Simulation summary

the gas-phase dissociative ionization e⁻ + MoOCl3 → MoCl3⁺ + O + 2 e⁻ | B2GP-PLYP-D3(BJ)//ωB97X-D3(BJ) (remark: not checked against measurements) | 0 K thermochemical limit for the reaction: 15.20 eV
the gas-phase ion-pair formation e⁻ + CHF2CN → CHF2⁺ + CN⁻ + e⁻, parent molecule: difluoroacetonitrile | B2GP-PLYP-D3(BJ)//ωB97X-D3(BJ) (remark: not checked against measurements) | 0 K thermochemical limit for the reaction: 9.62 eV
the gas-phase dissociative electron attachment e⁻ + RhCl(NH2) → RhCl + NH2⁻ | r2SCAN-D4//ωB97X-D3(BJ) (remark: not checked against measurements; a ground state's spin is unsure) | 0 K thermochemical limit for the reaction: 2.06 eV
gas-phase reaction e + GaF(OH) → OH⁺ + GaF + 2e | ωB97M-V//ωB97X-D3(BJ) (remark: not checked against measurements) | 0 K thermochemical limit for the reaction: 14.78 eV